Calculated properties

MnFe₇N₂ in P4/mmm | HSE06 | total magnetic moment per atom 2.37 μB per atom